Calculated properties

[PBE0-D3(BJ)//ωB97X-D3(BJ)] the gas-phase dissociative ionization e⁻ + OsO2Cl2 → OsOCl2⁺ + O + 2 e⁻ (remark: not checked against measurements): thermodynamic energy threshold E_thr at 0 K = 13.73 eV
[r²SCAN-D4//ωB97X-D3(BJ)] gas-phase dissociative electron attachment e⁻ + Ta(vinyl)Cl4 → TaCl4⁻ + C2H3 (remark: not checked against measurements; a ground state's spin is unsure): thermodynamic energy threshold E_thr at 0 K = 0.94 eV
[PBE0-D3(BJ)//ωB97X-D3(BJ)] gas-phase dissociative ionization e⁻ + TiCl2(OtBu) → TiCl(OtBu) + Cl⁺ + 2 e⁻ (remark: not checked against measurements): thermodynamic energy threshold E_thr at 0 K = 17.71 eV
[PBE0-D3(BJ)//ωB97X-D3(BJ)] gas-phase electron-impact dissociative ionization e + CH2OH → HCHO⁺ + H + 2e, parent molecule: hydroxymethyl radical (remark: not checked against measurements): thermodynamic energy threshold E_thr at 0 K = 12.02 eV
[ωB97M-V//ωB97X-D3(BJ)] gas-phase electron-impact dissociative ionization e + HfOBr → HfO⁺ + Br + 2e (remark: not checked against measurements): thermodynamic energy threshold E_thr at 0 K = 11.41 eV
[PBE0-D3(BJ)//ωB97X-D3(BJ)] gas-phase dissociative ionization e⁻ + AlCl2(dmp) → AlCl(dmp) + Cl⁺ + 2 e⁻, dmp: 3-dimethylaminopropyl (remark: not checked against measurements): thermodynamic energy threshold E_thr at 0 K = 18.27 eV
[ωB97M-V//ωB97X-D3(BJ)] gas-phase ion-pair formation e⁻ + GaF3(SMe2) → GaF2(SMe2)⁺ + F⁻ + e⁻ (remark: not checked against measurements): thermodynamic energy threshold E_thr at 0 K = 9.01 eV
[PBE0-D3(BJ)//ωB97X-D3(BJ)] the gas-phase dissociative electron attachment e⁻ + MoO2H → MoO2⁻ + H (remark: not checked against measurements): thermodynamic energy threshold E_thr at 0 K = 0.86 eV
[B2GP-PLYP-D3(BJ)//ωB97X-D3(BJ)] gas-phase electron-impact dissociative ionization e + HfHF3 → HfHF2⁺ + F + 2e (remark: not checked against measurements): thermodynamic energy threshold E_thr at 0 K = 14.82 eV
[PBE0-D3(BJ)//ωB97X-D3(BJ)] the gas-phase dissociative electron attachment e⁻ + SiF3(NHtBu) → SiF3 + NHtBu⁻ (remark: not checked against measurements): thermodynamic energy threshold E_thr at 0 K = 4.07 eV
[PBE0-D3(BJ)//ωB97X-D3(BJ)] gas-phase electron-impact dissociative ionization e + ScHCl2 → ScHCl⁺ + Cl + 2e (remark: not checked against measurements): thermodynamic energy threshold E_thr at 0 K = 12.09 eV
[ωB97M-V//ωB97X-D3(BJ)] gas-phase dissociative ionization e⁻ + TaCl4(OtBu) → TaCl3(OtBu)⁺ + Cl + 2 e⁻ (remark: not checked against measurements): thermodynamic energy threshold E_thr at 0 K = 10.12 eV